DFT results

Compound	Symmetry	Case	Method	Result
ordered Hf0.5Ti0.5As0.5P0.5	P-6m2	Zr_{Hf}, 1 in 8	SG4	density of states N(E) averaged over approximately E_F ± 0.4 eV 0.343 states/eV per atom
Pd5AuAs	P4/mmm	-	r2SCAN	lattice constant a 4.001 Å; cell length c 7.007 Å; ρ 11.90 g/cm3; mean nearest-neighbour (NN) spacing 2.583 Å; mean As–neighbor distance (8 nearest neighbors) 2.485 Å
Ge3N4O3Y2	-	slab model of the (100) surface, about 8 Å thick (on the ordered crystal's own axes)	HSE06	calculated electronic band gap 1.90 eV
Fe2Pt3V	P4/mmm	-	PBEsol	magnetic moment per atom 1.02 μB/atom